First-principles data

| Formula | System | Theory | Remark | log₁₀ of the reaction probability per gas-surface collision at 300 °C, without blocking by the layer |
|---|---|---|---|---|
| decomposition of adsorbed SiH₂Cl₂ to adsorbed SiHCl₂ and adsorbed H on silicon-terminated C54 TiSi₂(111) with 15.4 preadsorbed fluorine atoms per square nanometer | 1.36 nm² surface supercell | harmonic transition-state theory on optB88-vdW//rev-vdW-DF2 | the same calculation in rev-vdW-DF2 missed its lab check on clean surfaces' barriers; the layer has a lower arrangement that the search missed; the surface itself rearranges; counts from the reactant's rearranged layer; may include a further rebuilding of the surface; may be too fast, as any rise to the separated fragments isn't counted | -12.5 |